Simulation summary

DFT-HSE06 run on silicon (Si), (S_Si–N_i) defect complex, charge 0, spin 1/2, about Cs symmetry, nucleus: Si with 4 Si at 2.35 to 2.36 Å, 3.87 Å from the atom with the most spin (remark: the cell is far too small for this state; the isotropic part lacks core polarization) finished: isotropic ²⁹Si hyperfine coupling a = -22.3 MHz, axial ²⁹Si hyperfine coupling b (A∥ = a + 2b) = -0.71 MHz
PBEsol on HSE06 geometries run on 4H-silicon carbide, (Si_C–C_i) defect complex, 4H polytype, charge +1, spin 1/2, on the quasi-cubic site of C, about Cs symmetry, nucleus: Si with 3 C at 1.85 to 1.87 Å and 1 Si at 2.18 Å, 2.93 Å from the atom with the most spin, mean of 2 alike (remark: this charge is never the stable one; the isotropic part lacks core polarization) finished: isotropic ²⁹Si hyperfine coupling a = -57.0 MHz, axial ²⁹Si hyperfine coupling b (A∥ = a + 2b) = -6.77 MHz